RhIr2Cr (P4/mmm) was studied in PET-OMat-S (machine-learned potential), where its K_0 equals 279 GPa.

Bi3Al2Ga (P3m1) was studied in r²SCAN, where its K_0 equals 44 GPa.

GaMnTiC (P-6m2) was studied in MACE-MPA-0 (machine-learned potential), where its K_0 equals 136 GPa.

Within PET-OMat-S (machine-learned potential), TiMoNiAl5 (P2) is found to have a K_0 of 129 GPa.